Computed values

1. product-side complex on the gas-phase ligand-exchange pathway from WCl5 + Zn(C2H5)2 to W(C2H5)Cl4 + Zn(C2H5)Cl, doublet: ωB97X-D3(BJ) (ωB97X-V for some structures) entropy change from the isolated reactants at 298 K and 1 bar -175.0 J/(mol K)